Computed values

r²SCAN gives hafnium at the coincidence-lattice interface between the (110) face of Mo and the (0001) face of Ru (on the most compressed Mo site, 1 solute/1.05 nm², 15:16 surface cells, twisted by 24.7°, Ru strained by 3% and 0.9% in plane) (remark: not checked against measurements; an idealized interface, with no sites tried inside the Ru) a segregation energy from a substitutional site in bulk Mo (negative if bound) of -0.10 eV.
RPBE gives the bcc Mo Σ13 (431)[1̄11] symmetric tilt grain boundary containing Pt (Γ = 1/1.01 atoms/nm²) (remark: the same calculation in r2SCAN missed its lab check) a segregation energy from a substitutional site in bulk Mo (negative if bound) (most stable site) of -0.94 eV.